Computed values

TASK predicts that La on Si's site with added H near the interface of nitrided SiO2 on the polar faces of 4H-SiC (2.9 Å inside 4H-SiC at interface 1 with nitrided SiO₂ (Si face, (0001))) (remark: one site in one model; one charge is only metastable; not checked against measurements) has a thermodynamic transition level ε(-1/-2) relative to the 4H-SiC valence band maximum of 3.00 eV.